{"compound": "amorphous InGaZnO4", "system": "O atom (bonded to 2 In and 2 Zn; 3.44 Å from the defect) at interstitial H (charge -1; as a hydroxyl; nearest metals Zn at 2.4 Å, Zn at 2.6 Å, In at 2.8 Å, In at 2.8 Å and In at 2.9 Å)", "method": "DFT-r2SCAN", "remark": "such values missed their lab check; a learned potential made the glass; it may ionize in a larger cell; metals trap two of the electrons, and in HSE06 such forms are almost never as stable as charge +1", "¹⁷O quadrupole coupling constant (C_Q) [MHz]": -1.91, "quadrupolar asymmetry parameter η_Q": 0.80}